At the r2SCAN level, a neutral P vacancy defect in hexagonal Ti₅P₃ [P6₃/mcm, No. 193] (32-atom simulation cell) shows an average nearest-neighbor outward relaxation at the defect site of -0.018 Å and a largest atomic shift in the host crystal of 0.162 Å. At the r2SCAN+D3(BJ) level, monoclinic Hf₂ZrS₃Se₃ [Cm, No. 8] shows a V/N of 24 Å^3/atom. At the PET-OMat-S (machine-learned potential) level, rhombohedral Ca₄Au₂Ge [R3̄m, No. 166] (remark: without LO-TO splitting) shows a highest optical phonon frequency at Γ of 198 cm⁻¹. At the PBEsol level, Pt6Ga8Ge [R-3] shows a density of states within about 0.4 eV of the Fermi energy of 0.200 states/eV per atom, a Hill-averaged shear modulus G_H of 43.72 GPa, a polycrystalline Young's modulus (Hill) of 119.7 GPa, an elastic stiffness coefficient c11 of 194.5 GPa, an elastic stiffness coefficient c12 of 120.8 GPa and an elastic stiffness coefficient c13 of 127.7 GPa. At the r2SCAN-L level, the (110) face of triclinic ScSeS [P1̄, No. 2] (t_film = 11.5 Å) shows a valence band maximum below the vacuum level of 6.0 eV. At the PET-OMat-S (machine-learned potential) level, Ti6Fe2CoIr3 [I4mm] shows a V/N of 14 Å^3/atom. According to PBEsol, the (100) face of orthorhombic NbW₂Mo₃ [Cmmm, No. 65] (t_film = 9.0 Å) has a density of states within about 0.2 eV of the Fermi energy of 0.743 states/eV per atom. At the LDA level, a film, in (001) orientation, of TiTaSn (thickness ~7 Å, Pb replacing the outermost Sn atoms) shows a workfunction of 4.0 eV. According to PET-OMAD-S (machine-learned potential), a neutral Bi vacancy defect (site 2 of 2) in monoclinic La₆Bi₃SbTe₂ [C2/m, No. 12] (36-atom cell, chemical potentials of the pure elements) has an energy of formation of 2.1 eV. At the HLE17 level, the (110) face of tetragonal Pt₄Pd₄Zn [I4/mmm, No. 139] (t_film = 17.4 Å) shows a density of states within about 0.2 eV of the Fermi energy of 1.177 states/eV per atom. According to r2SCAN+D4, P substituting for Se in BiSeO [I4/mmm] (1 in 10) has a total magnetization of the cell of 1 μ_B and a max. atomic spin moment m_s of 0.185 μ_B. At the PBEsol level, tetragonal ZrTiAs [I4/mmm, No. 139] shows an elastic stiffness coefficient c33 of 279.9 GPa, an elastic stiffness coefficient c44 of 72.51 GPa, a Hill-averaged Poisson ratio of 0.279, a polycrystalline longitudinal sound velocity of 6.046 km s⁻¹, a transverse elastic wave velocity in the polycrystal of 3.347 km s⁻¹ and a Debye temperature derived from elastic moduli of 430.1 K. At the r2SCAN level, a neutral Pt-on-Pd antisite (site 3 of 4) in Nb2PtPd9 [P4/mmm] (24-atom cell, from the pure elements) shows an energy of formation of -0.4 eV. At the r2SCAN+D3(BJ)-ATM level, triclinic In₃Ga₃NP₄As [P1, No. 1] shows an average electron effective mass of 0.08 m0. At the OFR2 level, neutral interstitial Sc in tetragonal ScAg₈ [I4/mmm, No. 139] (27-atom simulation cell) shows a density of states within about 0.4 eV of the Fermi energy of 0.503 states/eV per atom. According to HSE06, a neutral Cr vacancy defect in rhombohedral K₂PbCr₂O₈ [R3̄m, No. 166] (26-atom cell, chemical potentials of the pure elements) (remark: doubtful: it includes the strain energy of another functional's geometry) has an energy of formation of 9.8 eV. At the r2SCAN+rVV10 level, orthorhombic CoPTe [Pbca, No. 61] shows a hole conductivity effective mass (directional harmonic mean) of 0.509 m0. According to PBEsol, Co substituting for B in cubic BAs [F-43m] (1 in 27) (remark: doubtful: the moment doesn't fit the electron count, so bands are partly filled on this k-mesh) has a total magnetization of the cell of 0.815 μ_B and a max. atomic spin moment m_s of 0.499 μ_B. According to optB88-vdW, neutral Al on the Ta site (site 2 of 2) in monoclinic Ta₂MoAlN₂ [P2₁/m, No. 11] (24-atom simulation cell) has a density of states within about 0.4 eV of the Fermi energy of 0.262 states/eV per atom. Experiment gives AuCu3 (Pm-3m) a = 3.749 Å (Cu3Au I, single crystal, 298 K, X-ray diffraction). According to PBEsol, auricupride (AuCu₃) has a lattice constant a of 3.715 Å. At the HSE06+D3(BJ) level, hexagonal VIn₇Se₈ [P6̄m2, No. 187] (two solute atoms near each other) (remark: doubtful) shows a calculated maximum bandgap in the neighbourhood of the Fermi energy of 0.929 eV. According to evGW0@r2SCAN, monoclinic Cs₂Sr₄BiSbO₁₀ [C2/m, No. 12] has a median optical transition energy E_med of 11.21 eV. At the LDA level, the (010) face of orthorhombic CaCuIn₂ [Cmcm, No. 63] (t_film = 16.0 Å) shows a workfunction of 2.8 eV. According to r2SCAN, rhombohedral Ta₆Al₇ [R3̄m, No. 166] has a V/N of 16 Å^3/atom. At the MS-B86bl level, the (112̄0) face of trigonal In₃PSb₂ [P3̄m1, No. 164] (t_film = 8.0 Å) (remark: doubtful: it includes the strain energy of another functional's geometry) shows a surface energy of 0.4 J m⁻². At the r2SCAN level, the (101̄1) face of rhombohedral TaNiSi [R3̄m, No. 166] (t_film = 9.9 Å) shows a density of states within about 0.2 eV of the Fermi energy of 0.665 states/eV per atom. According to r2SCAN, monoclinic K₂Li₂HfSe₄ [C2/m, No. 12] has a V/N of 24 Å^3/atom. According to r2SCAN+SOC, monoclinic WSi₇C₈ [Pm, No. 6] has a density of states within about 0.4 eV of the Fermi energy of 0.131 states/eV per atom. According to r2SCAN, the (100) face of tetragonal Mg₂CdZnO₄ [I4̄2m, No. 121] (t_film = 9.4 Å) has a mean nearest-neighbour distance of 1.945 Å, a slab thickness between the outermost nuclei of 9.065 Å and a minimum nearest-neighbour distance of 1.854 Å. At the PBE0 level, a S atom occupying a Te lattice site (site 2 of 7) in monoclinic MgCd₃Hg₃Te₇ [Cm, No. 8] (substitution level 1/21) shows a calculated maximum bandgap in the neighbourhood of the Fermi energy of 1.251 eV and a calculated E_LUMO − E_HOMO of 1.251 eV. According to HISS, a neutral N interstitial defect in tetragonal Pd₆CuGa [P4/mmm, No. 123] (32-atom simulation cell) (remark: doubtful: the cells may differ in a second way, such as a distortion that only some of them made, so their differences needn't come from the stated change) has a density of states within about 0.4 eV of the Fermi energy of 0.488 states/eV per atom. According to HSE06, a neutral Sn vacancy defect in cubic ZrPdNiSn [F4̄3m, No. 216] (32-atom cell, chemical potentials of the pure elements) (remark: doubtful: it includes the strain energy of another functional's geometry) has an energy of formation of 3.2 eV.